Computed values

According to DFT-r2SCAN, ZnGa4Al (space group C2/c) has an intensity reflection coefficient at 450 nm of 88 %, an intensity reflection coefficient at 550 nm of 88 %, an intensity reflection coefficient at 633 nm of 87 % and an intensity reflection coefficient at 650 nm of 87 %.
At the r2SCAN+U level, Ta2VO6 (space group P42/mnm) shows a Bader volume averaged over Ta sites of 9.0 Å^3, a Bader volume averaged over V sites of 9.7 Å^3 and a Bader volume averaged over O sites of 12.8 Å^3.
According to DFT-r2SCAN, Hf4CP2N (space group P-3m1) has a cell volume per atom of 15 A^3/atom.
At the r2SCAN+rVV10 level, Ra3Mg2Sb4 (space group C2/m) shows an imaginary part of the dielectric constant due to interband transitions at 0.5 eV of 0.88, an imaginary part of the dielectric constant due to interband transitions at 0.75 eV of 0.77, an imaginary part of the dielectric constant due to interband transitions at 1 eV of 0.94, an imaginary part of the dielectric constant due to interband transitions at 1.25 eV of 1.2, an imaginary part of the dielectric constant due to interband transitions at 1.5 eV of 1.9 and an imaginary part of the dielectric constant due to interband transitions at 2 eV of 4.3.